Simulation summary

Crystal & System & Functional & Remark & Result \\
\hline
Si(100)-(2×1), with one H on each dimer atom & band of the wag of CH2 bonded to two C (one mode per cell) at the reacting site after the step Si-H* + Si(nPr)(OMe)3 → Si-Si(nPr)(OMe)2* + MeOH, 1.2 nm² cell & DFT (PBEsol) & not checked against measurements; the product may have lower forms & integrated IR absorption intensity per cell, polarised along the surface normal 1.5 km/mol \\
amorphous SiO2 with 4.1 OH per nm² & band of the bend of CH bonded to two C (the 6th highest in wavenumber of 6 such; one mode per cell) at the reacting site after the step O-H* + SiPh(OMe)3 → O-SiPh(OMe)2* + MeOH, 1.5 nm² cell & DFT (PBEsol) & not checked against measurements; one small patch, and a learned potential made the glass; the product may have lower forms; rough, from few k-points & sum of the two in-plane components of the infrared intensity per cell 0.2 km/mol \\